DFT results

At the r²SCAN level, Ca₃Al₆N₈ in Pbam shows a volume of 12.3 Å3/atom.